When C5H3O5N3 [No. 33] is calculated with r2SCAN+rVV10, the position of the hole polaron level relative to the valence band edge is 1.58 eV and the energy gain upon hole self-trapping is 0.358 eV.
When full-Heusler Pd2MnGe is calculated with r²SCAN, the enthalpy of formation is -0.43 eV atom⁻¹.
We ran r²SCAN on the (110) Ni3Si2 surface [No. 63] (no spin) and found that its E_surf is 2.08 J/m^2.
When ZnBeGe2N4 [Pc] is calculated with HSE06, the enthalpy of formation is -0.45 eV atom⁻¹.
When DyMgIn [No. 189] is calculated with r²SCAN (remark: 4f moments left out), the net magnetic moment μ is 0.00 Bohr magnetons per atom.
When Ba8Sr7Bi8In8RhO48 [No. 1] is calculated with B3LYP, the mean atomic volume is 15.3 Å³ per atom.
We ran RPBE on tricopper silicide (Cu3Si) [No. 194] and found that its ΔE_O (RPBE) is 0.23 eV and its CO adsorption energy (RPBE) is -0.33 eV.
When TlAgTi4(PO4)6 [R-3] is calculated with HSE06, the calculated lowest direct bandgap is 3.99 eV, the calculated SOC-corrected band gap is 3.96 eV, the mass density is 3.82 g cm⁻³ and the formation energy ΔE_cp relative to the most competing phases is 5 meV per atom.
When Ba15CaHf16O48 [Cm] is calculated with r2SCAN0, the calculated E_g is 6.36 eV.
We ran r²SCAN on cubic UNi2Sn and found that its enthalpy of formation is -0.26 eV atom⁻¹.
When VCoAs [No. 62] is calculated with r²SCAN, the mass density is 7.95 g cm⁻³, the formation energy ΔE_cp relative to the most competing phases is -1 meV per atom and the cohesion energy is 4.53 eV atom⁻¹.
When CaRhBi2 [No. 63] is calculated with r2SCAN+rVV10, the mean atomic volume is 26.9 Å³ per atom.
When La2NiZn [No. 11] is calculated with r²SCAN, the modulus of rigidity (G) is 11 GPa and the Young modulus is 29 GPa.
We ran r²SCAN on Ti2V2C3 [No. 166] and found that its mass density is 5.30 g cm⁻³, its cohesion energy is 6.74 eV atom⁻¹ and its DOS at E_F is 0.269 per eV per atom.
When C2HN7O6 [No. 14] is calculated with evGW0 from r2SCAN, the lowest direct quasiparticle bandgap at the evGW₀ level is 7.35 eV.
When BiIn2GaS6 [No. 11] is calculated with r2SCAN+rVV10, the bulk modulus K is 42 GPa.